Computed values

[PBEsol ΔSCF on r2SCAN+rVV10 geometries] OH-terminated m-HfO₂(1̄11) (terminal OH: 2.3 nm⁻², bridging OH: 2.3 nm⁻²) (remark: its lab check passed, but had no case like this): O 1s core-electron binding energy (CEBE) in the slab interior at ~5 Å depth, referred to vacuum and anchored to one measured line = 535.35 eV
[HSE06 ΔSCF on r2SCAN+rVV10 geometries] dehydrated amorphous SiO₂ with strained, exposed Si sites and 1.4 free OH/nm², surface O atom (bonded to 2 Si, and to Zr of the adsorbate; 1.4 Å below the adsorbate-free surface's top heavy atom) beside reacted Zr(NEtMe)4 (split into C9H24N3Zr (on O and Si) and C3H8N (on Si)), adsorbate coverage of 0.69 per nm² (remark: its lab check passed, but had no case like this; one small patch, and a learned potential made the glass; the surface is metastable, as it has a lower form; other products may be lower): E_B(O 1s) (adsorbate-free surface E_vac = 0, calibrated to one experimental line) = 537.79 eV, binding energy offset of the oxygen 1s photoemission peak from the substrate's own peak = -0.37 eV
[r2SCAN ΔSCF on r2SCAN+rVV10 geometries] amorphous Al2O3 with 7.2 OH per nm², surface O atom (bonded to Al, and to C of the adsorbate; accepting an H bond from O; 0.7 Å below the adsorbate-free surface's top heavy atom) beside reacted MeCHO (bonded to the surface, from which H2O came loose), coverage 0.90 per nm² (remark: one small patch, and a learned potential made the glass; the surface is metastable, as it has a lower form; other products may be lower): E_B(O 1s) (adsorbate-free surface E_vac = 0, calibrated to one experimental line) = 536.41 eV, binding energy offset of the oxygen 1s photoemission peak from the substrate's own peak = 0.38 eV, initial-state O 1s chemical shift referenced to the substrate signal = -0.03 eV, screening component of the substrate-referenced oxygen 1s binding-energy shift = 0.41 eV